First-principles data

When a Ga atom (bonded to 4 O; 3.89 Å from the defect) at an O vacancy (charge 0; the missing O was bonded to 2 In and 1 Ga; nearest metals In at 1.9 Å, In at 1.9 Å, Ga at 3.0 Å, In at 3.1 Å and Ga at 3.5 Å) in InGaZnO$_{4}$ in the amorphous phase is calculated with LAK on r2SCAN geometries (remark: such values missed their lab check; a learned potential made the glass), the quadrupole interaction constant C_Q of the ⁷¹Ga nucleus is 15.3 MHz.